Computed values

Ta3N5 (tantalum nitride) (space group Cmcm), point defect Mn_{Ta}, 8f Wyckoff site, 6 N neighbours, mean distance 2.09 Å | r2SCAN | nearest-neighbour Mn–N distance, charge state +1 1.62 angstrom | Mn off-site displacement, q = +1 0.19 angstrom | nearest-neighbour Mn–N distance, charge state -2 1.94 angstrom | Mn off-site displacement, q = -2 0.17 angstrom